DFT results

compound	method	remark	bond dissociation energy (BDE) at 0 K [eV]
unimolecular decomposition of NbCl₂(g) to NbCl(g) and Cl(g)	PBE0-D3(BJ)//ωB97X-D3(BJ)	not checked against measurements	4.95
unimolecular decomposition of GeFBr(g) to GeBr(g) and F(g)	ωB97M-V//ωB97X-D3(BJ)	not checked against measurements	5.37
the gas-phase dissociation GaFCl2 → GaCl2 + F	B2GP-PLYP-D3(BJ)//ωB97X-D3(BJ)	not checked against measurements	5.17
gas-phase dissociation Zr(OMe)4(CO) → Zr(OMe)4 + CO	PBE0-D3(BJ)//ωB97X-D3(BJ)	not checked against measurements	0.10